DFT results

At the hybrid DFT (HSE06) level, a ruthenium atom occupying a zirconium lattice site (Ru_Zr) in monoclinic ZrO2 (space group P21/c) (charge 0, spin 1, about C1 symmetry, nucleus: Zr with 7 O at 2.05 to 2.26 Å, 3.17 Å from the atom with the most spin) (remark: hardly checked against measurements for such a metal; the isotropic part is numerically unsure by about 3 MHz; the isotropic part lacks core polarization) shows a principal ⁹¹Zr hyperfine value (smallest in size) of -9.32 MHz, a principal ⁹¹Zr hyperfine value (middle in size) of -9.95 MHz and a principal ⁹¹Zr hyperfine value (largest in size) of -12.6 MHz.